Computed values

Calculations on an unsupported (100) nanosheet comprising 8 cationic layers of t-Hf0.5Zr0.5O2 (P42/nmc) (orientation referred to a 3.6 Å × 3.6 Å × 5.2 Å cell, cation planes alternately Hf and Zr, peroxide formed by adding 1 O per 37 Å² to each face) with r²SCAN+rVV10 (remark: not checked against measurements; it may have no barrier to the lower form; only metastable; the k-mesh can miss a band edge) yield an ionization energy of the surface with the higher vacuum level of 6.30 eV, an E_vac − E_VBM at the surface with the lower E_vac of 6.27 eV, a higher-vacuum-level-side electron affinity of 2.57 eV, an electron affinity relative to the lower of the film's two vacuum levels of 2.54 eV and a calculated band gap (counting any surface states) of 3.7 eV.

With r²SCAN+rVV10, we obtain for an unsupported (101) nanosheet comprising 6 cationic layers of t-ZrO2 (P42/nmc) (indices based on a 3.6 × 3.6 × 5.2 Å unit cell, no adsorbates, 1 Mg_Zr + 1 V_O per 45 Å² cell, dopants at the slab center) (remark: not checked against measurements; the doped film is only metastable; the k-mesh can miss a band edge) an ionization energy of the surface with the higher vacuum level of 7.16 eV, an E_vac − E_VBM at the surface with the lower E_vac of 6.81 eV, a higher-vacuum-level-side electron affinity of 2.95 eV, an electron affinity relative to the lower of the film's two vacuum levels of 2.60 eV and a calculated band gap (counting any surface states) of 4.2 eV.

Calculations on a free-standing (10-10) film of 6 cation layers cut from wurtzite (P63mc) ZnO (2×1 cell, bare, doped with 1 Be for Zn per 34 Å² cell, dopants in the middle layers) with one-shot HSE06 on r²SCAN+rVV10 orbitals and geometries (remark: not checked against measurements; the k-mesh can miss a band edge) yield an ionization energy of the surface with the higher vacuum level of 7.06 eV, an E_vac − E_VBM at the surface with the lower E_vac of 6.97 eV, a higher-vacuum-level-side electron affinity of 4.53 eV, an electron affinity relative to the lower of the film's two vacuum levels of 4.44 eV and a calculated band gap (counting any surface states) of 2.5 eV.

With one-shot HSE06 on r²SCAN+rVV10 orbitals and geometries, we obtain for a free-standing (100) film of 6 cation layers cut from polar orthorhombic (Pca21) ZrO2 (polar axis c, 1×2 cell, bare, doped with 1 Y for Zr and 1 interstitial H per 51 Å² cell, dopants in the second cation layer) (remark: not checked against measurements; the doped film is only metastable; includes a move of the H to the surface; the k-mesh can miss a band edge) a vacuum level on the side nearer the dopants minus the valence band edge energy of 6.96 eV, an IE (face away from the dopants) of 8.35 eV, a surface electron affinity on the side of the slab closer to the dopants of 2.39 eV, a χ (surface far from the dopants) of 3.78 eV and a calculated band gap (counting any surface states) of 4.6 eV.

With one-shot HSE06 on r²SCAN+rVV10 orbitals and geometries, we obtain for a freestanding Hf0.5Zr0.5O2 membrane with (-111) faces and 6 cation layers, derived from the monoclinic P21/c polymorph (Hf and Zr in alternate planes, bare, 1 Zn on Hf sites and 1 O vacancy per 44 Å² cell, dopants in the outermost cation layer) (remark: not checked against measurements; the k-mesh can miss a band edge) a vacuum level on the side nearer the dopants minus the valence band edge energy of 7.67 eV, an IE (face away from the dopants) of 7.58 eV, a surface electron affinity on the side of the slab closer to the dopants of 2.52 eV, a χ (surface far from the dopants) of 2.43 eV and a calculated band gap (counting any surface states) of 5.2 eV.

Calculations on a free-standing (0001) film of 7 cation layers cut from α (corundum, R-3c) Al2O3 (indexed on a 4.8 × 4.8 × 13.0 Å cell, 2×2 cell, bare, doped with 1 La for Al per 78 Å² cell, dopants in the middle layers) with one-shot HSE06 on r²SCAN+rVV10 orbitals and geometries (remark: not checked against measurements; the k-mesh can miss a band edge) yield an ionization energy of the surface with the higher vacuum level of 7.21 eV, an E_vac − E_VBM at the surface with the lower E_vac of 6.54 eV, a higher-vacuum-level-side electron affinity of 1.85 eV, an electron affinity relative to the lower of the film's two vacuum levels of 1.18 eV and a calculated band gap (counting any surface states) of 5.4 eV.

With r²SCAN+rVV10, we obtain for a freestanding Hf0.5Zr0.5O2 membrane with (001) faces and 6 cation layers, derived from the monoclinic P21/c polymorph (Hf and Zr in alternate planes, 2×1 cell, bare, doped with 1 Ta for Hf and 1 N for O per 53 Å² cell, dopants in the second cation layer at the face with the lower vacuum level before doping) (remark: not checked against measurements; the k-mesh can miss a band edge) a surface ionization energy, face with the higher undoped-film vacuum level of 8.02 eV, a surface ionization energy, face with the lower undoped-film vacuum level of 7.33 eV, an EA on the side with the higher vacuum level before dopant incorporation of 3.96 eV, an electron affinity on the side that had the lower vacuum level in the undoped film of 3.26 eV and a calculated band gap (counting any surface states) of 4.1 eV.

With one-shot HSE06 on r²SCAN+rVV10 orbitals and geometries, we obtain for a freestanding (001)-oriented rutile GeO2 (P42/mnm) film 10 cation layers thick (2×2 supercell, 4 H2O adsorbed on each surface per 78 Å² cell) (remark: not checked against measurements; sensitive to the arrangement of H; the k-mesh can miss a band edge) an ionisation energy I (mean of top and bottom faces) of 7.36 eV, an EA (average of both surfaces) of 3.40 eV and a calculated band gap (counting any surface states) of 4.0 eV.